Calculated properties

Compound	Case	Functional	Remark	Shortest adsorbate–surface S–Ta distance [Å]	Longest adsorbate–surface S–Ta bond [Å]	Height z (z = 0 at the top heavy atom of the adsorbate-free surface) [Å]
pristine tantalum (110) substrate	S atom (bonded to 4 Ta of the surface) of reacted H2S (split into S (on Ta) and 2 × H (on Ta)), surface coverage 0.81 nm⁻²	r²SCAN+rVV10	other products may be lower	2.42	2.84	1.7